Calculated properties

1. 1L-PtSe2/1L-HfNCl: HSE06 with r2SCAN's spin-orbit shift calculated energy gap of HfNCl 3.37 eV, calculated energy gap of PtSe2 1.74 eV
2. orthorhombic As2O5 (100) deposited on cubic Si (100): r2SCAN+rVV10 with HSE06 band edges valence band discontinuity ΔEv (positive if higher in As2O5) -3.24 eV, conduction band discontinuity ΔEc (positive if higher in As2O5) -0.563 eV
3. Co (0001) coating on HfO2 (111) (baddeleyite type): r2SCAN+rVV10 with HSE06 band edges n-type barrier height 2.01 eV
4. Hf5Sb4 (I4/m): DFT (r2SCAN) magnetization M 0.00 Bohr magnetons per atom